Computed values

amorphous InGaZnO_x (In/Ga/Zn molar ratio 3/2/1), Ga atom (neighbours O at 1.79, 1.83 and 1.90 Å; H at 1.68 Å; nearest metal Ga at 2.89 Å; 1.68 Å from the defect) at an O vacancy holding one H (charge +1; as H on metal; the missing O was bonded to 2 In and 2 Ga; nearest metals Ga at 1.8 Å, Ga at 2.1 Å, In at 2.5 Å, In at 2.6 Å and In at 3.6 Å) / r2SCAN meta-GGA (remark: not checked against measurements; a learned potential made the glass; without the cell's charged background, about 0.2 eV higher per unit of positive charge; with the core hole its sign may differ) / initial-state Ga 1s core-level binding energy shift relative to the Ga average in the defect-free film: 0.63 eV / initial-state chemical shift of the Ga 1s XPS binding energy from the same atom's defect-free value: 0.51 eV